DFT results

## BaSrHgAs2 (P3m1)
PET-OMAD-S (machine-learned potential) results
formation enthalpy: -0.8 eV/atom

## monoclinic Cu<sub>2</sub>InAlO<sub>4</sub> (P2/m), -2.4% equibiaxial strain in (001), other strain components zero
GGA-PBE results
theoretical E<sub>gap</sub>: 1.1 eV

## MnFePtNi (P4mm), +1.5% biaxial strain in the (100) plane
MACE-MPA-0 (machine-learned potential) results
average volume per atom: 14 A^3/atom

## rock salt ZrN, biaxial ε<sub>∥</sub> = -3%, (001) plane
GGA-PBEsol results
density of states within about 0.2 eV of the Fermi energy: 0.311 states/eV per atom
Fermi velocity averaged over the Fermi surface: 10.48 10⁵ m/s
energy difference ΔE with respect to the unstrained lattice: 49.24 meV per atom
average in-plane stress (tensile positive): -23.72 GPa

## trigonal TaNb<sub>2</sub>C<sub>3</sub> (P-3m1)
GGA-PBE results
density of states within about 0.2 eV of the Fermi energy: 0.318 states/eV per atom

## Ga4AlNAs4 (I-4m2)
GGA-PBEsol results
density: 5.142 g/cm3
mean NN distance: 2.328 Å
a-axis lattice constant: 3.860 Å
lattice constant c: 26.86 Å
average of the 4 shortest interatomic distances from the N site: 2.128 Å

## rhombohedral Zr<sub>2</sub>S<sub>3</sub>Te (R-3m)
SevenNet-l3i5 (machine-learned potential) results
B<sub>0</sub>: 38 GPa

## monoclinic Sc<sub>4</sub>GeO<sub>8</sub> (C2/m)
GGA-PBEsol results
remark: doubtful
direction-averaged hole mass m<sub>h</sub> (harmonic mean): 6.364 m_0

## GeTe, sheet, +1% biaxial strain in its plane
r²SCAN results
conduction band minimum below the vacuum level: 3.4 eV

## SbI<sub>3</sub>, atomically thin sheet, biaxial in-plane strain ε = -1.6%
GGA-PBEsol results
conduction band minimum below the vacuum level: 3.8 eV

## cubic BaTiO<sub>3</sub> (Pm-3m)
LDA results
theoretical direct band gap: 1.822 eV
experimental value: band gap = 3.41 eV (thermal gap from high-temperature equilibrium conductivity (above 600 C), conductivity minimum vs PO2)

## orthorhombic In<sub>2</sub>SeS (Pmn2<sub>1</sub>)
GGA-PBEsol results
direction-averaged hole mass m<sub>h</sub> (harmonic mean): 0.293 m_0
G<sub>VRH</sub>: 19.68 GPa
E<sub>VRH</sub>: 49.09 GPa
isotropic Poisson ratio (VRH): 0.247
longitudinal sound velocity v<sub>l</sub> (polycrystalline): 3.180 km s⁻¹

## trigonal CdMgS<sub>2</sub> (P3m1)
GGA-PBE results
remark: without LO-TO splitting
highest Γ-point phonon frequency: 316 1/cm

## In2GeSiO7 (Cm)
PBE0@PBE results
theoretical E<sub>gap</sub>: 5.0 eV

## tetragonal Sc<sub>2</sub>YN<sub>3</sub> (I4/mmm)
PET-OMat-S (machine-learned potential) results
average volume per atom: 13 A^3/atom

## cubic NaH (Fm-3m), biaxial ε<sub>∥</sub> = +1%, (001) plane
GGA-PBE results
softest optical mode frequency at q = 0 (negative if unstable): 456.4 1/cm
relative permittivity ε<sub>r</sub> (electronic contribution, averaged over directions): 3.129